{"formula": "SnGeSi2O8", "sg": "No. 71", "xc": "LDA", "theoretical width of the largest electronic gap close to EF [eV]": 2.247, "theoretical HOMO-LUMO gap [eV]": 2.247}
{"formula": "TaW2", "sg": "Fmmm", "case": "(001) surface, 20.2 Å film", "xc": "PBE", "remark": "doubtful: it includes the strain energy of another functional's geometry", "specific surface energy [J/m²]": 3.2}
{"formula": "rock-salt hafnium mononitride", "sg": "No. 225", "case": "(001) facet, 4.5 Å film", "experiment": "HfN (Fm-3m): work function 3.7 eV", "xc": "PBEsol", "E_vac − EF [eV]": 2.9}
{"formula": "CoNiAs2", "sg": "No. 164", "xc": "LDA", "remark": "doubtful: it includes the strain energy of another functional's geometry", "formation enthalpy [eV per atom]": -0.3}
{"formula": "NbMoSe4", "case": "sheet", "xc": "SCAN", "remark": "doubtful", "average DOS within approximately ±0.4 eV of the Fermi level [states/eV per atom]": 0.494}
{"formula": "Ni8MgMn3Sn4", "sg": "Pm-3m", "xc": "SevenNet-0 (machine-learned potential)", "formation enthalpy [eV per atom]": -0.2}
{"formula": "cinnabar-type cadmium telluride", "case": "(10-10) facet, 5.2 Å film", "experiment": "CdTe (zinc blende, F-43m): electron affinity 4.28 eV (300 K)", "xc": "HSE06@PBE", "electron affinity [eV]": 4.4}
{"formula": "rhombohedral perovskite lanthanum gallate", "case": "(11-20) facet, 8.3 Å film", "xc": "PBEsol", "specific surface energy [J/m²]": 1.1}
{"formula": "4H-tin(IV) sulfide", "case": "sheet, 3 layers", "experiment": "SnS2 (P-3m1): ionisation energy 6.54 eV", "xc": "HSE06@PBE", "VBM depth below vacuum [eV]": 7.2}
{"formula": "Ta2Mo2AsP3", "sg": "No. 8", "xc": "PBEsol", "average DOS within approximately ±0.2 eV of the Fermi level [states/eV per atom]": 0.317}
{"formula": "Si3CGe2", "sg": "No. 156", "case": "point defect Ge_Si^0 (next to 1 C), 24-atom cell, from the pure elements", "xc": "RPBE", "remark": "doubtful: it includes the strain energy of another functional's geometry", "ΔEf [eV]": 0.6}
{"formula": "HfAu2", "sg": "No. 139", "case": "vanadium dopant on a Hf site, 1 in 9", "xc": "PBEsol", "unit cell dimension a [Å]": 3.502, "lattice parameter c [Å]": 8.629, "average bond length at the dopant site (10 nearest neighbors) [Å]": 2.857, "volumetric strain based on volume per atom [%]": -1.225}